Q: What does GGA-PBEsol give for GdNiSi3 (Cmmm)?
A: The Hubbard-I promotion energy of an f electron into empty conduction states is 7.4 eV.